According to r2SCAN, Mo on Ta's site in amorphous Ir45Ta55 (mean over sites) (remark: this method missed its lab check; a learned potential made the glass; only 2 sites gave a value; sites were chosen for an easy hop of the host's atom) has a relative activation energy for vacancy hopping vs Ta (barrier difference less binding) of 0.87 eV.

At the r2SCAN+rVV10 level, the reaction Si(nPr)(OMe)3 → Si(nPr)(OMe)2* + OMe* (Si(nPr)(OMe)3 = trimethoxy(propyl)silane) on clean C54-TiSi$_2$(001) (simulation cell cross-section 1.57 nm²) (remark: the slab has a lower form) shows a Bader charge of the reacting Ti atom at the transition state of 1.44 e, a Bader charge of the reacting Si atom at the transition state of 2.25 e and a Bader charge of the reacting O atom at the transition state of -1.25 e.

According to r2SCAN, Ga$_2$PdLi [Fm$\bar{3}$m] (crystal structure from r2SCAN) has a Fermi velocity averaged over the Fermi surface of 12.2 ×10⁵ m/s.

At the HISS level, O vacancy near the amorphous Al$_2$O$_3$/amorphous InGaZnO$_4$ interface (at a depth of 3.9 Å in amorphous InGaZnO$_4$ from interface 2, with 3 Ga and 1 Zn nearest neighbors) (remark: one site in one model; one charge is only metastable; the glass itself may hold the carrier; not converged with the cell's size; an unsure charge correction; a lower structure may be missing; the same calculation in HSE06 missed its lab check) shows a (+2/+1) charge transition level above the VBM of amorphous InGaZnO$_4$ of 4.46 eV and a (+2/0) charge transition level above the VBM of amorphous InGaZnO$_4$ of 3.86 eV.

At the r2SCAN level, an In atom (neighbours O at 2.10, 2.11, 2.12, 2.18 and 2.19 Å; nearest metal In at 3.07 Å; 4.87 Å from the defect) at an O vacancy (charge +1; the missing O was bonded to 2 In and 2 Zn; nearest metals In at 2.1 Å, Zn at 2.2 Å, In at 2.3 Å, Zn at 2.5 Å and Zn at 3.5 Å) in amorphous In-Ga-Zn-O (In:Ga:Zn = 2:1:1) (remark: not checked against measurements; a learned potential made the glass; it may ionize in a larger cell; this method's Ga and In couplings were 30 to 70% too small in two measured radicals; the isotropic part lacks core polarization; this form is never the stable one in HSE06) shows an isotropic hyperfine constant A$_{iso}$ of ¹¹⁵In of 74.3 MHz, a principal ¹¹⁵In hyperfine coupling constant of least magnitude of 72.8 MHz, an intermediate-magnitude principal value of the ¹¹⁵In hyperfine tensor of 73.0 MHz and a ¹¹⁵In hyperfine coupling tensor principal component (largest in magnitude) of 77.2 MHz.

At the r2SCAN+rVV10//rev-vdW-DF2 level, the reaction HI* + F* → HF* + I* on W(110) (remark: the same calculation in rev-vdW-DF2 missed its lab check) shows a reaction barrier referenced to the separately adsorbed reactants of 0.08 eV.

According to LAK + Boltzmann transport with a constant relaxation time, LuPt2B [P6222] (r2SCAN structure) (remark: the same calculation in r2SCAN missed its lab check on Hall coefficients for a constant mean free path; the mean Hall coefficient's sign depends on the scattering that is assumed) has an ordinary Hall coefficient R$_0$ at 295 K in a weak field parallel to a (negative for electron-like carriers) of -6.34 ×10⁻¹⁰ m³/C, an ordinary weak-field Hall coefficient at 295 K with the field along the c axis (negative for electron-like carriers) of 8.69 ×10⁻¹⁰ m³/C and an orientation-averaged normal Hall coefficient at 295 K (low field, negative for n-type conduction) of -1.33 ×10⁻¹⁰ m³/C.

According to G₀W₀@r2SCAN + r2SCAN relaxation energies, P$_{\mathrm{N}}$ in ordered In$_{0.125}$Al$_{0.875}$N [Cm] (atomically ordered alloy, substitution at the 2a Wyckoff site, 4 neighbouring Al atoms, average site–Al distance 1.94 Å) (remark: a charge may not be stable; an unsure finite-size correction; the host's gap may be too narrow; not converged with the cell's size; not checked against measurements) has a (3+/2+) CTL above the VBM of 0.12 eV.

At the transition-state theory on ωB97M-V level, the gas-phase reaction SiH3Cl → SiH2 + HCl (remark: not checked against measurements; the saddle lies below the separated products) shows a log10 of the high-pressure-limit rate constant in s⁻¹ at 200 °C of -19.5, a log10 of the high-pressure-limit rate constant in s⁻¹ at 300 °C of -13.6 and a log10 of the high-pressure-limit rate constant in s⁻¹ at 400 °C of -9.4.

At the PBE0-D3(BJ) level, gaseous SiH3(vinyl) shows a dipole moment μ of 0.75 D, an ε$_{HOMO}$ of -8.02 eV, a calculated frontier orbital energy gap of 7.46 eV, a zero point energy of 175.3 kJ/mol, a S°(298 K) of 286 J/(mol K) and an ω of the strongest IR band (harmonic) of 924 cm-1.

At the r2SCAN ΔSCF on r2SCAN+rVV10 geometries level, a C atom (in C2H6N; bonded to 3 H and N; one of 2 alike) of the adsorbed product of the step Hf(NMe2)4 → Hf(NMe2)3* + NMe2* on bare (100)-oriented germanium surface with asymmetric dimers in a primitive (2×2) pattern (surface concentration Γ = 0.78 nm⁻²) (remark: not checked against measurements; the product may have lower forms) shows a shift of the carbon 1s binding energy from that of carbon bonded to 3 H and one N in tetrakis(dimethylamino)hafnium vapour of -0.96 eV, an initial-state component of the C 1s XPS chemical shift with respect to C bonded to 3 H and N in gaseous tetrakis(dimethylamido)hafnium of 0.74 eV and a final-state relaxation part of the C 1s chemical shift relative to C bonded to 3 H and one N in an isolated Hf(NMe2)4 molecule of -1.70 eV.

According to CCSD(T)//PBE0-D3(BJ), the gas-phase reaction GaCl2(OtBu) → GaCl2(OH) + Me2C=CH2 (remark: not checked against measurements) has a 298 K reaction enthalpy of 61.2 kJ/mol.